| Compound | Space group | Case | Functional | Remark | Result |
|---|---|---|---|---|---|
| ZnTeMoO6 | - | 2D sheet, with the lattice vectors of CdTeMoO6 | PBEsol | - | electron affinity 4.79 eV |
| Ga6Se5S | - | 2D sheet | PBE | doubtful | ionization energy 5.92 eV |
| AgLiMn2O4 | Pmm2 | with the lattice vectors of NaLiMn2O4 | PBE | doubtful | density of states within about 0.2 eV of the Fermi level 0.097 states/eV per atom; spin polarisation near the Fermi level 89.09 % |
| Ti3AlN4 | Pm-3m | - | SevenNet-l3i5 (machine-learned potential) | - | bulk modulus 285 GPa |
| BiCuSeO | P4/nmm | - | PBEsol | doubtful: the gap is so narrow that the bands may be inverted | mean electron mass 0.14 m_e |
| LaLuAl2O6 | Pmma | - | SevenNet-0 (machine-learned potential) | - | volume 10.6 Å³/atom |
| In2Ga6Se5S3 | P3m1 | -2.25% biaxial strain parallel to (0001) | r2SCAN+D3(BJ) | - | calculated band gap 1.47 eV |
| GeS | - | sheet, -1.2% uniaxial strain in its plane, at right angles to a shortest lattice vector | PBEsol | - | lattice constant a 3.756 Å; mean distance to the nearest neighbour 2.374 Å; height between the outermost atoms 2.407 Å; shortest distance from S to its first shell of neighbours 2.374 Å; longest distance from S to its first shell of neighbours 2.513 Å; transverse strain in the plane 0.561 % |